Simulation summary

When monoclinic Zr2TiTaSi8 (zirconium titanium tantalum silicide) (P2) is calculated with DFT (PBEsol), the smallest first-neighbour distance of zirconium is 2.640 Å and the longest Zr bond length in the first coordination shell is 2.892 Å.
When trigonal AgGaSeTe (P3m1) (uniaxial [0001] strain of -1.6%) is calculated with DFT (PBEsol), the electronic density of states near the Fermi level (within about 0.2 eV) is 0.361 states/eV per atom, the average Fermi velocity is 6.420 10⁵ m/s and the uniaxial stress (tension positive) is -1.078 GPa.
We ran vdW-DF-C09 on orthorhombic dicobalt phosphide (remark: doubtful: it includes the strain energy of another functional's geometry) and found that its formation enthalpy is -0.58 eV per atom. Experimentally, Co2P (Pnma) has a formation enthalpy of -45 kcal/mol, or -0.65 eV/atom (298 K).
When hcp elemental lithium (+5.4% [11-20]/[1-100] shear strain) is calculated with DFT (PBE) (remark: without LO-TO splitting), the highest phonon wavenumber at q = 0 (without LO–TO splitting) is 318 cm-1.